Formula	Symmetry	System	Theory	Remark	Result	measured
delafossite YCuO2	R-3m	antimony replacing copper, substitution level 1/7	SOGGA11-X	doubtful	computed widest gap near the Fermi level 2.963 eV	undoped YCuO2 (phase not stated): optical gap 3.5 eV
Au8Al3	R-3c	-	optB86b-vdW	-	density of states within about 0.4 eV of the Fermi level 0.202 states/eV per atom	-
NbTi2C3	P-3m1	neutral hydrogen in an interstitial position, calculated in a cell of 24 atoms	r²SCAN+D3(BJ)	-	density of states within about 0.4 eV of the Fermi level 0.251 states/eV per atom	-
Zr2Sn	I4/mmm	neutral Zr interstitial, 27-atom cell, Sn-rich	PET-MAD-S 1.6 (machine-learned potential)	-	defect formation energy 5.25 eV	-
hcp Ag	P63/mmc	(10-11) surface, 6.6 Å film	BLYP	-	work function 4.03 eV	Ag (Fm-3m): work function 4.3 eV (bulk)
In7GaP8	Fmm2	neutral P-on-In antisite (site 1 of 3), 32-atom cell	r²SCAN	-	net spin moment of the cell 0.000 μB; largest spin moment on one atom 0.000 μB	-
NaScGe2O6(001)	C2/c	t_film = 5.3 Å	HISS	-	computed smallest direct gap 4.807 eV	-
Cd3Zn2Te3Se2	Cm	-	WC	-	volume 29.5 Å³ per atom	-
Ru2RhAl3(10-10)	P-3m1	t_film = 7.3 Å	r²SCAN	-	work function 4.44 eV	-
SrLaAgSe3(100)	P2_1/m	t_film = 15.3 Å	HSE06	-	ionization potential 5.79 eV	-
BaTa4O6	P4/mmm	zirconium replacing barium, substitution level 1/4	vdW-DF2	doubtful: a missing or small moment may come from starting with too little spin, or none	density of states within about 0.4 eV of the Fermi level 0.287 states/eV per atom	-
Sr3PtSn3	P-1	La substituting for Sr (15-fold site), 1 in 12	PET-OMat-S (machine-learned potential)	-	substitution energy -0.50 eV	-
Ca2Pt3AlSi4	C222	Ir substituting for Pt (4-fold site), 1 in 9	HSE03	-	density of states within about 0.4 eV of the Fermi level 0.327 states/eV per atom	-
In2Ga2N3As	R3m	lead replacing indium (4-fold site), substitution level 1/8	PBEsol	-	substitution energy 1.96 eV	-
Sr2RuZnO6	C2/m	-	PBEsol+DMFT	-	largest lasting moment of a d shell in the paramagnet 1.418 μB; largest instantaneous moment of a d shell 2.100 μB	-
YPt2Si	Pnma	-	r²SCAN	-	lattice constant a 7.311 Å; lattice constant b 6.926 Å; lattice constant c 5.511 Å; density 12.07 g/cm³; mean distance to the nearest neighbour 2.594 Å; shortest distance between two atoms 2.472 Å	-
SrAu10Zn2	P-1	neutral Zn interstitial, 26-atom cell	HSE06	-	density of states within about 0.4 eV of the Fermi level 0.243 states/eV per atom	-
Ta4NbV2	P21/m	-	PET-OMat-S (machine-learned potential)	-	shear modulus (Hill average) 26.73 GPa; Young's modulus (Hill average) 76.35 GPa; highest zone-centre vibration of the computed cell 202.3 cm⁻¹; energy of mixing from Ta4Nb3 and Ta4V3 in the R-3m structure 10.46 meV/atom; Poisson's ratio (Hill average) 0.428; longitudinal speed of sound in a polycrystal 4.069 km/s	-
V3Mo	Immm	-	HSE06	doubtful: it includes the strain energy of another functional's geometry	energy of formation -0.08 eV per atom	-
Ca2LaN2	R-3m	neutral lanthanum vacancy, calculated in a cell of 35 atoms	MS-PBEl	doubtful: the average over energy may be far from the value at the Fermi level itself, and can even change the other way	density of states within about 0.4 eV of the Fermi level 0.238 states/eV per atom	-
BaAgZn2(11-20)	R3m	t_film = 11.2 Å	r²SCAN+SOC	-	work function 2.99 eV	-
Sr3Au2Ge2	-	(001) film, about 14 Å thick (on the ordered crystal's own axes), with Ba for the outermost Sr	r²SCAN	-	density of states within about 0.2 eV of the Fermi level 0.831 states/eV per atom	-
Tl4In3GaC6	Pm	-	PET-MAD-S 1.6 (machine-learned potential)	-	elastic Debye temperature 254.6 K	-
Hf3TaRu4	P4/mmm	neutral ruthenium vacancy (14-fold site), calculated in a cell of 32 atoms	HSE06	doubtful	density of states within about 0.4 eV of the Fermi level 0.278 states/eV per atom	-
YCu4Ga8	C2/m	neutral gallium-on-copper antisite, calculated in a cell of 26 atoms	PBEsol	-	density of states within about 0.4 eV of the Fermi level 0.301 states/eV per atom	-
TiMo3Se3Te5	P1	antimony replacing selenium (next to 1 Mo and 2 Ti), substitution level 1/6	r²SCAN+rVV10	-	lattice constant a 3.476 Å; lattice constant b 6.071 Å; lattice constant c 14.24 Å; mean distance from the doped site to its 3 nearest neighbours 2.771 Å; change in volume per atom 0.950 %	-
tilasite (CaMgAsO4F)	-	antimony replacing arsenic, substitution level 1/4	mBJ	-	computed widest gap near the Fermi level 5.963 eV; computed gap between filled and empty levels 5.963 eV	-
WCoPt2	I4/mmm	(100) surface, 7.5 Å film	PBEsol+DMFT	-	computed band gap 0.00 eV	-
RhPt5Pd4	P4/mmm	(101) surface, 10.9 Å film	N12	-	density of states within about 0.2 eV of the Fermi level 1.973 states/eV per atom	-
calcium silicon nitride(110)	I-42d	t_film = 3.7 Å	PET-OMat-S (machine-learned potential)	-	surface energy 1.38 J/m²	-
BaAuGa2(001)	Cmcm	t_film = 10.8 Å	r²SCAN	-	mean distance to the nearest neighbour 2.780 Å; distance between the film's outermost nuclei 9.252 Å; shortest distance between two atoms 2.511 Å	-
Cu2CdSiS4	I-42m	-	HSE06	-	mean electron mass 0.23 electron masses	-